Simulation summary

Formula  System  Method  Remark  Result
the reaction AlH(CH3)2* → AlH(CH3)* + CH3* on Al/Ni-terminated NiAl(110) precovered with 7.5 Cl per nm²  0.94 nm² cell  rev-vdW-DF2  -  aluminum-carbon distance in the activated complex (bond being broken) 2.40 angstrom; ν‡ (magnitude of the imaginary frequency, fixed slab) 126 cm^-1; transition-state net Bader charge of the adsorbate 0.28 e; ΔZPE‡ (forward) 0.00 eV
the reaction Al(CH3)BrCl* → AlBrCl* + CH3* on Al-terminated D023-ZrAl3(110)  -  rev-vdW-DF2  -  aluminum-carbon distance in the activated complex (bond being broken) 2.58 angstrom; ν‡ (magnitude of the imaginary frequency, fixed slab) 109 cm^-1; transition-state net Bader charge of the adsorbate -1.35 e; ΔZPE‡ (forward) -0.01 eV
the reaction AlH(CH3)2* → AlH(CH3)* + CH3* on Al/Ir-terminated IrAl(110) precovered with 15.6 Ir per nm²  1.02 nm² cell  rev-vdW-DF2  further bonds break past the saddle  aluminum-carbon distance in the activated complex (bond being broken) 3.08 angstrom; ν‡ (magnitude of the imaginary frequency, fixed slab) 321 cm^-1; transition-state net Bader charge of the adsorbate 1.05 e; ΔZPE‡ (forward) -0.11 eV
reaction Al(CH3)3* → Al(CH3)2* + CH3* on Al-terminated γ-TiAl(110) precovered with 4.4 N(CH3)2 per nm²  in-plane cell area 1.37 nm²  rev-vdW-DF2  the saddle has no imaginary mode on a rigid slab; the layer rearranges into a higher form than its reference, and a lower one may exist  aluminum-carbon distance in the activated complex (bond being broken) 2.41 angstrom; transition-state net Bader charge of the adsorbate -0.11 e; ΔZPE‡ (forward) 0.05 eV